Computed values

Formula, Symmetry, Case, Method, Remark, Direction-averaged optical dielectric constant, Mean long-wavelength refractive index, measured
Ga₂PAs, Pmn2₁, -2% biaxial strain in the (001) plane, PBEsol, doubtful, 11.84, 3.441, -
3C-SiC, -, +0.75% biaxial strain in the (110) plane, PBEsol, -, 7.147, 2.673, "unstrained SiC (3C, F-43m): electronic permittivity 6.38 (298 K), refractive index 2.55"